DFT results

Formula	Symmetry	Functional	Remark	Highest-frequency Γ mode without LO–TO splitting [cm-1]	observed
Tc2GaAlSi2	C2	HSEsol	without LO-TO splitting	476	-
CaScAsF2	P3m1	DFT-r2SCAN	without LO-TO splitting	345	-
Tl3InSb2Te2Se4	C2/m	DFT-r2SCAN	without LO-TO splitting	172	-
NaMgBSe3	Pnma	HSEsol	without LO-TO splitting	793	-
FeNbO4	Pmmn	r²SCAN+U	without LO-TO splitting	826	FeNbO4 (monoclinic, P2/c): highest zone-centre phonon = 818 cm⁻¹ (Ag, highest Raman-active mode, Raman spectroscopy)
ScAl2N3	Pmn2_1	DFT-r2SCAN	without LO-TO splitting	875	-
RbAu2PO4	I-42d	DFT-r2SCAN	without LO-TO splitting	1061	-
Mg2ZnN2	I4/mmm	r²SCANh	without LO-TO splitting	751	-
NaMg4V3O12	I-42d	DFT-r2SCAN	without LO-TO splitting	917	-
ThTi3O8	P2/c	DFT-HSE06	without LO-TO splitting	844	-
NaCaPbInSe4	C2/c	DFT-r2SCAN	without LO-TO splitting	224	-
ZrTi3O8	C222	DFT-HSE06	without LO-TO splitting	849	-
KTaO3	Fd-3m	DFT-r2SCAN	without LO-TO splitting	881	KTaO3 (phase not stated): highest zone-centre phonon = 837 cm⁻¹ (12 K, LO4 mode, infrared)
Sr4BeAl7O3(BO3)8F	R3	DFT-r2SCAN	without LO-TO splitting	1410	-
CuCrO4	Cmcm	r²SCAN+U	without LO-TO splitting	1026	-
Ti2PoO6	Pbcn	DFT-HSE06	without LO-TO splitting	871	-
SiTeO4	P2_1/m	r²SCAN+D4	without LO-TO splitting	1044	-
NaFePO4	Pna21	r²SCAN+U	without LO-TO splitting	1142	-
MoO3	Pmc2_1	DFT-r2SCAN	without LO-TO splitting	1025	MoO3 (Pnma): highest zone-centre phonon = 996 cm⁻¹ (298 K, b_u Mo-O stretch, infrared)
Na2Si2O5	P2_1	DFT-r2SCAN	without LO-TO splitting	1096	-
W3Mo2Te6S4	P1	DFT-r2SCAN	without LO-TO splitting	397	-
LiBa3Nb2O5(BO3)2F	Imm2	DFT-r2SCAN	without LO-TO splitting	1364	-
ZnTa2O6	P-3	DFT-HSE06	without LO-TO splitting	772	-
LaGeTaO6	P312	DFT-r2SCAN	without LO-TO splitting	762	-